Simulation summary

freestanding (111)-oriented cubic Fm-3m ZrO2 thin film with a thickness of 5 cation layers, at -3% biaxial strain, bare, held to its symmetry | r2SCAN+rVV10 (remark: not checked against measurements) | excess energy of the equally strained parent bulk over the zero-strain bulk monoclinic polymorph (P21/c): 200.0 meV per cation
substrate-free Hf0.5Zr0.5O2 film with a thickness of 8 cation layers, cut parallel to the (011) plane of the polar Pca21 crystal, polar axis c, Hf and Zr in alternate planes, at +3% biaxial strain, bare, faces named by its polarization as cut | LDA on r2SCAN+rVV10 geometries (remark: not checked against measurements) | excess energy of the equally strained parent bulk over the zero-strain bulk monoclinic polymorph (P21/c): 147.6 meV per cation
substrate-free HfO2 film with a thickness of 6 cation layers, cut parallel to the (100) plane of the polar Pca21 crystal, polar axis ∥ c, biaxial strain ε = +3%, uncapped | PBEsol on r2SCAN+rVV10 geometries (remark: not checked against measurements) | excess energy of the equally strained parent bulk over the zero-strain bulk monoclinic polymorph (P21/c): 140.1 meV per cation